Cu₃NiCr₈S₁₆ (space group #160); PBEsol+DMFT at 600 K with a fixed double counting, paramagnetic; PM-state E_gap (DMFT) 0.0 eV; largest equal-time local moment along one axis in DMFT 3.24 μB; local magnetic moment at long times in dynamical mean-field theory 2.98 μB
Fe4Al3Si (space group I4/mmm), double counting: fixed, bands: r2scan, kelvin: 600; r2SCAN+DMFT at 600 K with a fixed double counting, paramagnetic; PM-state E_gap (DMFT) 0.0 eV; largest long-lived local moment of the paramagnet along a single axis from dynamical mean-field theory 0.35 μB; largest equal-time local moment along one axis in DMFT 1.63 μB
ZrNbCu (space group #129); r2SCAN+DMFT at 600 K with a fixed double counting, paramagnetic; PM-state E_gap (DMFT) 0.0 eV; DMFT mass enhancement 1.03; DMFT electronic specific heat coefficient per formula unit 6.1 mJ/(mol K²); DMFT instantaneous local magnetic moment 1.72 μB; local magnetic moment at long times in dynamical mean-field theory 0.10 μB
BaNiIr2 (space group R3m); PBEsol+DMFT at 600 K with a fixed double counting, paramagnetic; PM-state E_gap (DMFT) 0.0 eV; DMFT mass enhancement 1.22; DMFT electronic specific heat coefficient per formula unit 24.4 mJ/(mol K²); largest equal-time local moment along one axis in DMFT 1.01 μB; largest long-lived local moment of the paramagnet along a single axis from dynamical mean-field theory 0.22 μB
Sc₃Co₂ (space group #148), double counting: fixed, bands: pbesol, kelvin: 600; PBEsol+DMFT at 600 K with a fixed double counting, paramagnetic; PM-state E_gap (DMFT) 0.0 eV; DMFT mass enhancement 1.10; DMFT electronic specific heat coefficient per formula unit 9.2 mJ/(mol K²); largest long-lived local moment of the paramagnet along a single axis from dynamical mean-field theory 0.10 μB; largest equal-time local moment along one axis in DMFT 1.39 μB
Ti₃Nb₂Ge₃ (space group #193), double counting: fixed, bands: r2scan, kelvin: 600; r2SCAN+DMFT at 600 K with a fixed double counting, paramagnetic; PM-state E_gap (DMFT) 0.0 eV; DMFT mass enhancement 1.19; DMFT electronic specific heat coefficient per formula unit 16.9 mJ/(mol K²); largest long-lived local moment of the paramagnet along a single axis from dynamical mean-field theory 0.16 μB; largest equal-time local moment along one axis in DMFT 1.70 μB
ThFe3Al2 (space group Cmmm); r2SCAN+DMFT at 600 K with a fixed double counting, paramagnetic; PM-state E_gap (DMFT) 0.0 eV; largest equal-time local moment along one axis in DMFT 2.12 μB; local magnetic moment at long times in dynamical mean-field theory 1.33 μB
hexagonal Co2Ge (space group P63/mmc), j: 0.0, double counting: fixed, bands: pbesol, kelvin: 600; PBEsol+DMFT at 600 K with J = 0 eV and a fixed double counting, paramagnetic; PM-state E_gap (DMFT) 0.0 eV; DMFT mass enhancement 1.50; DMFT electronic specific heat coefficient per formula unit 13.5 mJ/(mol K²); largest long-lived local moment of the paramagnet along a single axis from dynamical mean-field theory 0.20 μB; largest equal-time local moment along one axis in DMFT 1.29 μB; vs lab value: Co2Ge (hexagonal, P63/mmc): band gap 0 eV (metallic, no gap)